## Cu2O(100) with 5.6 bridging OH per nm² (a model of copper's native oxide) versus amorphous SiO2 with 4.1 OH per nm², initial uptake of WCl5 with no inhibitor, precursor at 10 Pa
transition-state theory on r²SCAN+rVV10 (no better than guessing on published processes) results
remark: this method missed its lab check on sticking probabilities; first steps on ideal surfaces, not a film's selectivity; one patch of a glass that a learned potential made; the slab has a lower form; this approach missed its lab check on selectivity
log10 of the uptake rate on oxidised Cu over that on SiO2 (250 °C): 0.1
log10 of the uptake rate on oxidised Cu over that on SiO2 (400 °C): 0.7
log10 of the uptake rate on oxidised Cu over that on SiO2 (550 °C): 1.2